Computed values

[HSE06-D3(BJ)//r²SCAN+rVV10 with a CCSD(T) cluster correction] low-cristobalite SiO₂(101) carrying 4.9 single (Q³) SiOH groups per 100 Å², reaction O-H* + SiCl4 + NMe3 → O-SiCl3* + NMe3·HCl (first ligand exchange), 1.63 nm² cell (remark: not checked against measurements): Eco-ads (both molecules, before reaction), negative if bound = -1.39 eV, E_rxn (non-interacting reactants to non-interacting products) = -1.22 eV, reaction energy ΔEr before product desorption, referenced to the separated reactants = -2.73 eV, energy cost of releasing the product molecule from the surface into the gas phase = 1.51 eV